DFT results

| Crystal | Space group | Functional | Result | measured |
|---|---|---|---|---|
| PrLuO3 | Pnma | r2SCAN+rVV10 | density 8.41 g cm⁻³; formation energy ΔEcp relative to the most competing phases -11 meV/atom | - |
| Li₂Ba₃ | R-3, #148 | r2SCAN | density 2.80 g cm⁻³; atomisation energy per atom 1.82 eV atom⁻¹ | - |
| Cu2TaS4 | I-42m | r2SCAN+D4 | density 4.77 g cm⁻³; formation energy ΔEcp relative to the most competing phases 100 meV/atom; DOS at the Fermi level 0.49 per eV per atom | - |
| B1 cerium monocarbide | - | r2SCAN | density 7.21 g cm⁻³; formation energy ΔEcp relative to the most competing phases 123 meV/atom; atomisation energy per atom 5.99 eV atom⁻¹; DOS at the Fermi level 0.57 per eV per atom | CeC (phase not stated): density = 7.483 g/cm³ (X-ray) |
| Nb₂MoIn | P4/nmm, #129 | r2SCAN | density 8.75 g cm⁻³; formation energy ΔEcp relative to the most competing phases 99 meV/atom; atomisation energy per atom 5.25 eV atom⁻¹; DOS at the Fermi level 0.47 per eV per atom | - |
| SrPtO₃ | Pbca, #61 | r2SCAN | density 7.86 g cm⁻³; formation energy ΔEcp relative to the most competing phases 12 meV/atom; atomisation energy per atom 4.91 eV atom⁻¹ | - |
| rubidium hexatitanate | C2/m, #12 | r2SCAN | density 4.05 g cm⁻³; formation energy ΔEcp relative to the most competing phases -15 meV/atom; atomisation energy per atom 6.35 eV atom⁻¹ | - |
| Nb7S12F | Cm | r2SCAN+rVV10 | density 4.26 g cm⁻³; formation energy ΔEcp relative to the most competing phases 27 meV/atom; atomisation energy per atom 5.66 eV atom⁻¹; DOS at the Fermi level 0.32 per eV per atom | - |
| InSnNb2S4 | P-3m1 | r2SCAN+rVV10 | density 5.58 g cm⁻³; formation energy ΔEcp relative to the most competing phases 58 meV/atom; atomisation energy per atom 4.98 eV atom⁻¹; DOS at the Fermi level 0.34 per eV per atom | - |
| Ba₂Zn(BO₃)₂ | C2/m, #12 | r2SCAN | density 5.47 g cm⁻³; atomisation energy per atom 5.90 eV atom⁻¹ | - |
| CaYCrNbO6 | Pc | r2SCAN | density 5.31 g cm⁻³; formation energy ΔEcp relative to the most competing phases 76 meV/atom; atomisation energy per atom 6.41 eV atom⁻¹ | - |
| InTiSbO6 | P312 | r2SCAN | density 6.01 g cm⁻³; atomisation energy per atom 5.17 eV atom⁻¹ | - |
| GdFe₁₅InSi₁₅O₄₈ | P1, #1 | HSEsol | density 4.34 g cm⁻³; formation energy ΔEcp relative to the most competing phases 27 meV/atom | - |
| Rb₈Zn₄Ge₄O₁₅(O₂) | P2₁, #4 | r2SCAN | density 4.63 g cm⁻³; formation energy ΔEcp relative to the most competing phases 27 meV/atom; atomisation energy per atom 4.06 eV atom⁻¹ | - |
| PrMgCo4 | F-43m | r2SCAN | density 7.34 g cm⁻³; formation energy ΔEcp relative to the most competing phases 119 meV/atom | - |
| NiGe(OH)₆ | P-1, #2 | r2SCAN+U | density 3.81 g cm⁻³; formation energy ΔEcp relative to the most competing phases -14 meV/atom | - |